| compound | space group | case | functional | total magnetic moment per cell [Bohr magnetons] | largest atomic spin magnetic moment [Bohr magnetons] |
|---|---|---|---|---|---|
| InGaZnO4 | R3m | Mn substituting for Ga, 1 in 4 | PBEsol+U | 4 | 3.839 |